According to an optimally tuned hybrid (PBE-based), Ruddlesden-Popper distrontium titanate [I4/mmm] has a tuned short-range exact-exchange admixture of 23.4 % and a ⟨r²⟩ − ⟨r⟩² of the Wannier function used for tuning of 1.35 Å². At the an optimally tuned hybrid (PBE-based) level, Pb4SCl6 [Cm] shows a tuned short-range exact-exchange admixture of 23.1 % and a ⟨r²⟩ − ⟨r⟩² of the Wannier function used for tuning of 2.95 Å². At the an optimally tuned hybrid (PBE-based) level, Cs<sub>3</sub>VSe<sub>4</sub> [I-43m] shows a tuned short-range exact-exchange admixture of 32.2 % and a ⟨r²⟩ − ⟨r⟩² of the Wannier function used for tuning of 7.29 Å². At the an optimally tuned hybrid (PBE-based) level, Sc<sub>3</sub>IrO<sub>6</sub> [R-3] shows a tuned short-range exact-exchange admixture of 22.1 % and a ⟨r²⟩ − ⟨r⟩² of the Wannier function used for tuning of 2.82 Å². At the an optimally tuned hybrid (PBE-based) level, ZnBeGe<sub>2</sub>N<sub>4</sub> [Pc] shows a tuned short-range exact-exchange admixture of 23.0 % and a ⟨r²⟩ − ⟨r⟩² of the Wannier function used for tuning of 1.38 Å². At the an optimally tuned hybrid (PBE-based) level, CdAsP [I2<sub>1</sub>2<sub>1</sub>2<sub>1</sub>] shows a tuned short-range exact-exchange admixture of 23.3 % and a ⟨r²⟩ − ⟨r⟩² of the Wannier function used for tuning of 4.31 Å². According to an optimally tuned hybrid (PBE-based), BaNb<sub>2</sub>V<sub>2</sub>O<sub>11</sub> [R-3m] has a tuned short-range exact-exchange admixture of 21.2 % and a ⟨r²⟩ − ⟨r⟩² of the Wannier function used for tuning of 1.21 Å². At the an optimally tuned hybrid (PBE-based) level, Cu<sub>2</sub>CdSiS<sub>4</sub> [Pmn2<sub>1</sub>] shows a tuned short-range exact-exchange admixture of 25.5 % and a ⟨r²⟩ − ⟨r⟩² of the Wannier function used for tuning of 3.96 Å². According to an optimally tuned hybrid (PBE-based), chalcopyrite copper gallium ditelluride has a tuned short-range exact-exchange admixture of 27.8 % and a ⟨r²⟩ − ⟨r⟩² of the Wannier function used for tuning of 7.36 Å². According to an optimally tuned hybrid (PBE-based), chalcopyrite CuGaSe2 [I-42d] has a tuned short-range exact-exchange admixture of 26.7 % and a ⟨r²⟩ − ⟨r⟩² of the Wannier function used for tuning of 3.65 Å². At the an optimally tuned hybrid (PBE-based) level, Ga<sub>4</sub>SnO<sub>8</sub> [C2/m] shows a tuned short-range exact-exchange admixture of 26.4 % and a ⟨r²⟩ − ⟨r⟩² of the Wannier function used for tuning of 0.95 Å². According to an optimally tuned hybrid (PBE-based), AgInTeS [I2<sub>1</sub>2<sub>1</sub>2<sub>1</sub>] has a tuned short-range exact-exchange admixture of 30.5 % and a ⟨r²⟩ − ⟨r⟩² of the Wannier function used for tuning of 3.24 Å². According to an optimally tuned hybrid (PBE-based), PbCu<sub>2</sub>SiS<sub>4</sub> [P3<sub>2</sub>21] has a tuned short-range exact-exchange admixture of 26.6 % and a ⟨r²⟩ − ⟨r⟩² of the Wannier function used for tuning of 0.75 Å². At the an optimally tuned hybrid (PBE-based) level, Cu<sub>2</sub>MgSiSe<sub>2</sub>S<sub>2</sub> [C2] shows a tuned short-range exact-exchange admixture of 26.2 % and a ⟨r²⟩ − ⟨r⟩² of the Wannier function used for tuning of 3.54 Å². At the an optimally tuned hybrid (PBE-based) level, K<sub>3</sub>W<sub>2</sub>N<sub>5</sub> [I4<sub>1</sub>] shows a tuned short-range exact-exchange admixture of 17.8 % and a ⟨r²⟩ − ⟨r⟩² of the Wannier function used for tuning of 1.82 Å². At the an optimally tuned hybrid (PBE-based) level, SiSeS [P2<sub>1</sub>/c] shows a tuned short-range exact-exchange admixture of 35.9 % and a ⟨r²⟩ − ⟨r⟩² of the Wannier function used for tuning of 2.25 Å². At the an optimally tuned hybrid (PBE-based) level, cubic lanthanum(III) oxide shows a tuned short-range exact-exchange admixture of 23.5 % and a ⟨r²⟩ − ⟨r⟩² of the Wannier function used for tuning of 1.49 Å². According to an optimally tuned hybrid (PBE-based), chalcopyrite CuBS<sub>2</sub> has a tuned short-range exact-exchange admixture of 24.7 % and a ⟨r²⟩ − ⟨r⟩² of the Wannier function used for tuning of 3.59 Å². At the an optimally tuned hybrid (PBE-based) level, AgGaTeSe [I2<sub>1</sub>2<sub>1</sub>2<sub>1</sub>] shows a tuned short-range exact-exchange admixture of 31.1 % and a ⟨r²⟩ − ⟨r⟩² of the Wannier function used for tuning of 3.10 Å². According to an optimally tuned hybrid (PBE-based), orthorhombic Sb2Se3 [Pnma] has a tuned short-range exact-exchange admixture of 23.3 % and a ⟨r²⟩ − ⟨r⟩² of the Wannier function used for tuning of 3.35 Å². According to an optimally tuned hybrid (PBE-based), KCuTe [P6<sub>3</sub>/mmc] has a tuned short-range exact-exchange admixture of 40.8 % and a ⟨r²⟩ − ⟨r⟩² of the Wannier function used for tuning of 3.13 Å². At the an optimally tuned hybrid (PBE-based) level, monoclinic gallia shows a tuned short-range exact-exchange admixture of 27.6 % and a ⟨r²⟩ − ⟨r⟩² of the Wannier function used for tuning of 1.04 Å². At the an optimally tuned hybrid (PBE-based) level, Ba<sub>3</sub>Sc<sub>2</sub>O<sub>6</sub> [I4/mmm] shows a tuned short-range exact-exchange admixture of 24.2 % and a ⟨r²⟩ − ⟨r⟩² of the Wannier function used for tuning of 1.57 Å². At the an optimally tuned hybrid (PBE-based) level, Na<sub>3</sub>LiWO<sub>5</sub> [P-1] shows a tuned short-range exact-exchange admixture of 26.0 % and a ⟨r²⟩ − ⟨r⟩² of the Wannier function used for tuning of 1.06 Å². According to an optimally tuned hybrid (PBE-based), SrCa2P2 [P-3m1] has a tuned short-range exact-exchange admixture of 27.7 % and a ⟨r²⟩ − ⟨r⟩² of the Wannier function used for tuning of 3.17 Å². At the an optimally tuned hybrid (PBE-based) level, B1 baria shows a tuned short-range exact-exchange admixture of 22.9 % and a ⟨r²⟩ − ⟨r⟩² of the Wannier function used for tuning of 1.74 Å². At the an optimally tuned hybrid (PBE-based) level, Sr<sub>2</sub>GaSbO<sub>6</sub> [I4/m] shows a tuned short-range exact-exchange admixture of 26.8 % and a ⟨r²⟩ − ⟨r⟩² of the Wannier function used for tuning of 1.07 Å². According to an optimally tuned hybrid (PBE-based), Ag<sub>2</sub>HgGeTe<sub>2</sub>Se<sub>2</sub> [C2] has a tuned short-range exact-exchange admixture of 27.4 % and a ⟨r²⟩ − ⟨r⟩² of the Wannier function used for tuning of 3.51 Å². According to an optimally tuned hybrid (PBE-based), orthorhombic copper zinc silicon selenide has a tuned short-range exact-exchange admixture of 26.2 % and a ⟨r²⟩ − ⟨r⟩² of the Wannier function used for tuning of 4.17 Å². According to an optimally tuned hybrid (PBE-based), Tl<sub>2</sub>CdGeTe<sub>4</sub> [I-42m] has a tuned short-range exact-exchange admixture of 25.5 % and a ⟨r²⟩ − ⟨r⟩² of the Wannier function used for tuning of 5.07 Å². At the an optimally tuned hybrid (PBE-based) level, Ga<sub>2</sub>Si<sub>2</sub>O<sub>7</sub> [P2<sub>1</sub>/c] shows a tuned short-range exact-exchange admixture of 34.1 % and a ⟨r²⟩ − ⟨r⟩² of the Wannier function used for tuning of 0.87 Å². According to an optimally tuned hybrid (PBE-based), chalcopyrite lithium aluminum ditelluride has a tuned short-range exact-exchange admixture of 40.4 % and a ⟨r²⟩ − ⟨r⟩² of the Wannier function used for tuning of 2.79 Å².